PBEsol ΔSCF on r2SCAN+rVV10 geometries gives a Si atom (bonded to 4 O, and to Si of the surface) of intact adsorbed Si(OEt)4 on bare, unpassivated (001) surface of the C54 polymorph of TiSi2 (coverage 0.64 per nm²) (remark: its lab check passed, but had no case like this; the thin slab distorts; the surface is metastable, as it has a lower form) a core-level Si 2p3/2 binding energy (from the Fermi level, calibrated to one measured line) of 101.53 eV and a core-level Si 2p3/2 binding-energy shift (relative to the substrate's own line) of 2.38 eV. PBEsol on rescaled r2SCAN geometries predicts that an unsupported 0.64-nm-thick nanosheet with (111) faces, made of TaN [Fm-3m, cubic] (5 atomic layers, both faces Ta-terminated, 300 K, current along [1-21]) (remark: not checked against measurements) has a ballistic conductance per width of 6.07 G₀/nm, a ballistic conductance per cross-sectional area of 0.745 ×10¹⁵ S/m², a ratio to the bulk's ballistic conductance per area of 0.444 and a ratio to the bulk's conductivity (at the same constant relaxation time) of 0.203. a mean-field microkinetic model on optB88-vdW//rev-vdW-DF2 (worse than guessing on published processes) gives thermal ALD of Cu on Cu(111) with an Cu(hfac)2 half-cycle followed by a N2H4 half-cycle (doses: 10 Pa for 2 s then 100 Pa for 10 s, with 5 s purges, hfac: hexafluoroacetylacetonate) (remark: this model missed its lab check; the precursor already loosens a ligand as it lands; the model has no sink for the precursor's carbon, so any that stays limits growth; no growth of Cu, with solid C favoured; that may be false, as this functional puts deposition too far uphill; a gap in growth may be false, as a full layer can jam in the model) a net Cu growth per cycle (300 °C) of 0.00 atoms/nm². ωB97M-V//ωB97X-D3(BJ) gives the product complex of the gas-phase silylation HfF4 + SiHCl3 → Hf(SiCl3)F3 + HF (singlet) (remark: not checked against measurements) an enthalpy at 298 K relative to the separated reactants of 151.9 kJ/mol. PBE0-D3(BJ)//ωB97X-D3(BJ) gives an intermediate of the gas-phase ligand exchange Rh(acac)(cod) + AlH(CH3)2 → RhH(cod) + Al(acac)(CH3)2 (singlet, with both the old and the new bonds; acac: acetylacetonate, cod: 1,5-cyclooctadiene) (remark: not checked against measurements) an enthalpy at 298 K relative to the separated reactants of -144.7 kJ/mol. hybrid DFT (HSE06) gives Ag in an interstitial position (Ag_{i}) in β-Si3N4 [P6_3/m, hexagonal] (charge 0, spin 1/2, about C3h symmetry, nucleus: Si with 4 N at 1.73 to 1.74 Å, 6.05 Å from the atom with the most spin, mean of 6 alike) (remark: the isotropic part lacks core polarization) a principal ²⁹Si hyperfine value (smallest in size) of -2.09 MHz, a principal ²⁹Si hyperfine value (middle in size) of -2.12 MHz and a principal ²⁹Si hyperfine value (largest in size) of -2.25 MHz. optB86b-vdW on r2SCAN geometries gives dissolved Ni in HfB2 [P6/mmm] (rich limits set by the pure elements or spontaneous vacancies, ignoring other compounds) (remark: not checked against measurements; may not be converged with the cell's size; this route is in doubt) an equilibrium activation energy of diffusion as an interstitial, from its most stable site (Hf-rich) of 7.62 eV and an equilibrium activation energy of diffusion as an interstitial, from its most stable site (B-rich) of 6.71 eV. HSE06-D3(BJ)//r2SCAN+rVV10 predicts that the etch step PF3(g) → F (on 1 Si) + PF2 (on 1 C) (PF3 breaking its P-F bond) on bare 4H-SiC(11-20) surface (1.07 nm² cell) (remark: not checked against measurements) has an adsorption energy before reaction (negative if bound) of -0.90 eV and a reaction energy (from the separated reactants to the product) of -2.67 eV.